DFT results

formula & system & functional & zero-point energy correction to the adsorption energy before reaction [eV] & change in zero-point energy from the separated reactants to the separated products [eV] \\
\hline
hydroxylated α-cristobalite SiO₂(101) with 4.9 single silanols per nm² & reaction O-SbCl2* + H2O → O-SbCl(OH)* + HCl (co-reactant's ligand exchange; following O-H* + SbCl3 → O-SbCl2* + HCl; the grafted Sb is bonded to one O of the surface), 1.63 nm² surface cell & r2SCAN+rVV10 & 0.11 & -0.05 \\